B₅P₂AsSb₂ (R3m, rhombohedral)
functional: PET-MAD-S 1.6 (machine-learned potential)
elastic constant C44: 97.59 GPa
Poisson's ratio (Hill average): 0.177
Vickers hardness (empirical estimate): 16.48 GPa
longitudinal speed of sound in a polycrystal: 7.503 km/s
transverse speed of sound in a polycrystal: 4.699 km/s
elastic Debye temperature: 630.4 K

MgBeZn₂Se₄ (C2, monoclinic)
functional: PBE0
calculated band gap: 3.78 eV

Mn₂NiPdAl₄ (Pmmm, orthorhombic), under biaxial strain of +1.5% in the (001) plane
functional: MACE-MPA-0 (machine-learned potential)
volume: 13.4 Å³ per atom

Hf₄GaS₈ (F-43m, cubic), at the lattice parameters of Ti₄GaS₈
functional: optB86b-vdW
density of states within about 0.4 eV of the Fermi level: 0.351 states/eV per atom

Ca2Al3Ga5 (P2)
functional: PET-OMAD-S (machine-learned potential)
lowest optical phonon at the zone centre (negative if imaginary): 36.38 cm⁻¹

lanthanum yttrium oxide (LaYO₃) (R-3, rhombohedral), ε_biax = +1.5% in the (11-20) plane, all other strains zero
functional: GGA-PBEsol
calculated band gap: 3.91 eV

Rb2PdH6 (Fm-3m), -0.5% biaxial strain in the (001) plane
functional: GGA-PBEsol
remark: doubtful
hole mass (harmonic mean over directions): 3.296 m_e

MnNi₅Fe₂ (I4/mmm, tetragonal), under biaxial strain of -1% in the (001) plane
functional: MACE-MPA-0 (machine-learned potential)
volume: 11.4 Å³ per atom

CH₃SiNO (Pnma, orthorhombic), under biaxial strain of -1% in the (001) plane
functional: HSE06+D3
calculated smallest direct gap: 7.211 eV
energy relative to the unstrained cell: 0.251 meV/atom
mean in-plane stress, positive in tension: -0.117 GPa

AgTeS2 (Pmn21), -1% biaxial strain in the (010) plane
functional: GGA-PBEsol
volume: 22.7 Å³ per atom

Ti2InN (P63/mmc)
functional: PET-MAD-S 1.6 (machine-learned potential)
volume: 14.4 Å³ per atom

LiScRhSb (F-43m, cubic)
functional: AM05
bulk modulus: 118 GPa

Sb₂STe₂ (P2/m, monoclinic), ε_[010] = -2%, uniaxial
functional: HSE06+D3
calculated band gap: 0.54 eV

TiNi4Al5 (P4/mmm), +2% biaxial strain in the (001) plane
functional: r²SCAN
volume: 12.8 Å³ per atom

SrCaCu₄O₆ (Pmm2, orthorhombic)
functional: GGA-PBEsol
density of states within about 0.4 eV of the Fermi level: 0.293 states/eV per atom

TlBiCl₆ (R-3m, rhombohedral)
functional: HSE
volume: 34.9 Å³ per atom